First-principles data

zinc-blende AlAs (F-43m), Sb on As's site, neutral by DFT-PBEsol => d(Sb–Al) for the 4 closest Al atoms 2.60 Å, Sb–Al bond-stretching force constant (4 nearest Al neighbours) 6.3 eV/Å²